DFT results

Calculations on germanium diffusing interstitially in Ti$_{3}$SiC$_{2}$ (P6$_{3}$/mmc) with RPBE on r2SCAN geometries (remark: not checked against measurements) yield an E$_{m}$ in the (001) plane of 0.57 eV, an upper bound on the migration barrier for three-dimensional diffusion of 9.17 eV and a transition-state solution energy of Ge, highest saddle, vs. elemental bulk Ge of 1.64 eV.